Computed values

When Ag1 La1 Li1 Mg1 (space group F-43m) is calculated with r²SCAN, the largest atomic moment is 0.14 μB, the magnetisation is 0.09 T and the size of the spin polarisation at Fermi level is 32 %. We ran r2SCAN+U on Ba1 Fe1 O6 Ra1 W1 (space group P4_2/mmc) and found that its magnetic moment is 0.00 μB/atom. We ran r²SCAN on Cs2CaGeBr6 (space group Fm-3m) and found that its density is 3.96 g/cm³, its energy above competing phases is 31 meV/atom and its cohesive energy is 3.25 eV/atom. We ran r²SCAN on K2 Mn1 Pb1 Se4 (space group I-42m) and found that its volume is 28.6 Å³/atom. When hexagonal Sb2Te is calculated with PBE, the magnetic moment is 0.00 μB/atom. When As2 Rb1 Ru2 (space group I4/mmm) is calculated with r²SCAN, the calculated band gap is 0.00 eV. When B5 Fe1 Ni3 (space group Cmcm) is calculated with r²SCAN, the volume is 7.8 Å³/atom. When Mo3 S4 (space group P2_1/m) is calculated with r²SCAN, the magnetic moment is 0.00 μB/atom. We ran r2SCAN+rVV10 on Rb2AuRhBr6 (space group Fm-3m) and found that its formation energy is -0.99 eV/atom. We ran r2SCAN+rVV10 on Br4 In1 K3 (space group Pm-3m) and found that its calculated band gap is 2.13 eV. We ran HSE06 on C1 Mn1 N1 Th1 (space group Pnma) and found that its calculated least direct gap is 0.40 eV. We ran PBE on Pt1 Si1 Y1 (space group Pnma) and found that its density is 9.19 g/cm³, its energy above competing phases is 7 meV/atom, its cohesive energy is 5.97 eV/atom and its states at Fermi level is 0.45 per eV per atom. When Ba2 F6 Li1 Na1 (space group P2_1/c) is calculated with DD-r2SCANH with spin-orbit coupling, the excess of the least direct gap over the band gap by DD-r2SCANH is 0.00 eV. We ran r2SCAN+rVV10 on Cl6 Sn1 Sr2 (space group Immm) and found that its formation energy is -2.33 eV/atom. We ran r²SCAN on B2 Ni2 Th1 (space group C2/c) and found that its formation energy is -0.52 eV/atom. When carbon nitride (space group P6_3/m) is calculated with r²SCAN, the formation energy is 0.52 eV/atom.